Calculated properties

gaseous PhNO2⁺, doublet, cation of: nitrobenzene by ωB97X-D3(BJ) → Hirshfeld spin population on the N atom 0.00, Hirshfeld spin population on the C atom that bears no H -0.03, lowest Hirshfeld spin population on one CH group -0.04, highest Hirshfeld spin population on one CH group 0.28
gaseous dmp, name: 3-dimethylaminopropyl radical by ωB97X-D3(BJ) → Hirshfeld spin population on the N atom 0.00, Hirshfeld spin population on each CH3 group 0.00
gaseous CF3NO⁺, doublet, cation of: trifluoronitrosomethane by ωB97X-D3(BJ) → Hirshfeld spin population on the N atom 0.36, Hirshfeld spin population on the O atom 0.34